compound, space group, case, functional, remark, result
Si, "Fd-3m, no. 227", "interstitial calcium atom at a 30° Shockley partial dislocation, Burgers vector 1/6⟨112⟩, line along ⟨110⟩, glide plane (111), core structure: glide set, with its core atoms paired along the line, one defect per 15.4 Å of line", HSE06 on r2SCAN geometries, the same calculation in r2SCAN missed its lab check, "defect–dislocation interaction energy, attraction counted as positive, Fermi energy 0.16 eV above the valence band edge 2.52 eV; defect–dislocation interaction energy, attraction counted as positive, Fermi energy 1.11 eV above the valence band edge 2.32 eV"
SiC, P63mc, "C vacancy at the Si core of the basal 90° Shockley partial, 4H polytype, Burgers vector 1/3⟨1-100⟩, line along ⟨11-20⟩, glide plane (0001), core structure: glide set, with the single-period reconstruction, one defect per 12.3 Å of line", HSE06 on r2SCAN geometries, the same calculation in r2SCAN missed its lab check in Si; may include the metastable core's own relaxation, "defect–dislocation interaction energy, attraction counted as positive, Fermi energy 0.76 eV above the valence band edge 1.67 eV; defect–dislocation interaction energy, attraction counted as positive, Fermi energy 2.61 eV above the valence band edge 3.18 eV"
InP, F-43m, "Ga on P's site at the In core of the 90° Shockley partial, Burgers vector 1/6⟨112⟩, line along ⟨110⟩, glide plane (111), core structure: glide set, with the double-period reconstruction, one defect per 16.7 Å of line", DFT-r2SCAN, "this method missed its lab check in Si; includes the potential of a charged line, which depends on the cell", "defect–dislocation interaction energy, attraction counted as positive, Fermi energy 0.54 eV above the valence band edge 1.87 eV; defect–dislocation interaction energy, attraction counted as positive, Fermi energy 1.03 eV above the valence band edge 1.11 eV"
GaSb, "F-43m, no. 216", "B substituting for Ga at the Ga core of a 30° Shockley partial, Burgers vector 1/6⟨112⟩, line along ⟨110⟩, glide plane (111), core structure: glide set, with its core atoms paired along the line, one defect per 17.3 Å of line", HSE06 on r2SCAN geometries, the same calculation in r2SCAN missed its lab check in Si; an electronic state is unsure, "dislocation binding energy of the defect with charge 0, positive if attractive 0.36 eV"
AlAs, F-43m, "interstitial Cu at the As core of the 90° Shockley partial, Burgers vector 1/6⟨112⟩, line along ⟨110⟩, glide plane (111), core structure: glide set, with the double-period reconstruction, one defect per 16.1 Å of line", DFT-r2SCAN, "this method missed its lab check in Si; includes the potential of a charged line, which depends on the cell", "defect–dislocation interaction energy, attraction counted as positive, Fermi energy 0.78 eV above the valence band edge 0.67 eV; defect–dislocation interaction energy, attraction counted as positive, Fermi energy 1.18 eV above the valence band edge 2.11 eV"
GaP, F-43m, "interstitial Cu at the P core of the Lomer edge dislocation, Burgers vector 1/2⟨110⟩, line along ⟨110⟩, glide plane (001), core structure: 5/7 ring, one defect per 15.4 Å of line", DFT-r2SCAN, "this method missed its lab check in Si; may be much too strong, as the cell's other dislocations add to the shear; includes the potential of a charged line, which depends on the cell; the crystal between the cell's cores is strongly sheared", "defect–dislocation interaction energy, attraction counted as positive, Fermi energy 0.34 eV above the valence band edge 0.11 eV; defect–dislocation interaction energy, attraction counted as positive, Fermi energy 1.14 eV above the valence band edge 1.13 eV"
GaAs, "F-43m, no. 216", "substitutional Mg on the Ga site at the As core of the vacancy Frank partial, 1/3⟨111⟩ partial dislocation, line along ⟨110⟩, fault in the (111) plane, core configuration of lowest energy found, periodic images of the defect 16.0 Å apart along the line", DFT-r2SCAN, "this method missed its lab check in Si; includes the potential of a charged line, which depends on the cell", "dislocation binding energy of the defect with charge -1, positive if attractive 0.88 eV"
Zr, "P6_3/mmc, no. 194", "Al substituting for Zr at an ⟨a⟩-type edge dislocation on the prismatic plane, Burgers vector b = 1/3⟨11-20⟩, dislocation line ∥ [0001], glide plane (1-100), defect spacing along the line 10.2 Å", RPBE on PBEsol geometries, the same calculation in r2SCAN missed its lab check in other metals, "segregation energy to the dislocation, sign chosen so that positive means attraction 0.40 eV"
Ge, Fd-3m, "interstitial Co at the 30° Shockley partial, Burgers vector 1/6⟨112⟩, line along ⟨110⟩, glide plane (111), core structure: glide set, with its core atoms paired along the line, one defect per 16.1 Å of line", DFT-r2SCAN, this method missed its lab check in Si, "defect–dislocation interaction energy, attraction counted as positive, Fermi energy 0.09 eV above the valence band edge 0.45 eV; defect–dislocation interaction energy, attraction counted as positive, Fermi energy 0.23 eV above the valence band edge 0.55 eV"
BAs, F-43m, "Ge on B's site at the B core of the 90° Shockley partial, Burgers vector 1/6⟨112⟩, line along ⟨110⟩, glide plane (111), core structure: glide set, with the double-period reconstruction, one defect per 13.5 Å of line", DFT-r2SCAN, "this method missed its lab check in Si; the clean dislocation would itself be charged; includes the potential of a charged line, which depends on the cell", "dislocation binding energy of the defect with charge +1, positive if attractive 1.56 eV"
AlN, "P6_3mc, no. 186", "Ni_i at the ⟨c⟩ screw threading dislocation core, pure screw, b = [0001] along its own line, minimum-energy core found, single defect in a cell 10.0 Å long along the line", HSE06 on r2SCAN geometries, the same calculation in r2SCAN missed its lab check in Si, "Eb to the dislocation (Eb > 0 attractive), EF at midgap, q_core = 0, q_bulk = +1 5.51 eV; dislocation binding energy of the defect with charge +1, positive if attractive 5.08 eV; dislocation binding energy of the defect with charge 0, positive if attractive 5.73 eV; dislocation binding energy of the defect with charge -2, positive if attractive 9.31 eV"
GaN, "P6_3mc, no. 186", "F_N at a perfect a-type screw dislocation in the basal plane, Burgers vector 1/3⟨11-20⟩, line along ⟨11-20⟩, core structure: shuffle set, in the middle of a six-membered ring, one defect per 12.7 Å of line", HSE06 on r2SCAN geometries, the same calculation in r2SCAN missed its lab check in Si, "dislocation binding energy of the defect with charge +2, positive if attractive 1.43 eV; dislocation binding energy of the defect with charge 0, positive if attractive 2.66 eV"
Nb, "Im-3m, no. 229", "Al solute substituting for Nb at the screw dislocation with Burgers vector 1/2⟨111⟩, 1/2⟨111⟩ dislocation, line along ⟨111⟩, one defect every 8.5 Å along the dislocation", DFT-PBEsol, the same calculation in r2SCAN missed its lab check in other metals, "segregation energy to the dislocation, sign chosen so that positive means attraction 0.03 eV"
Ta, "Im-3m, no. 229", "substitutional Os on the Ta site at the 1/2⟨111⟩ 71° mixed dislocation, b = 1/2⟨111⟩, line direction ⟨111⟩, slip plane (110), defect spacing of 8.5 Å along the line", r2SCAN on PBEsol geometries, this method missed its lab check, "segregation energy to the dislocation, sign chosen so that positive means attraction 0.18 eV"
AlP, "F-43m, no. 216", "Zn substituting for Al at the Al core of a 30° Shockley partial, Burgers vector 1/6⟨112⟩, line along ⟨110⟩, glide plane (111), core structure: glide set, with its core atoms paired along the line, one defect per 15.5 Å of line", DFT-r2SCAN, this method missed its lab check in Si, "dislocation binding energy of the defect with charge 0, positive if attractive 1.40 eV"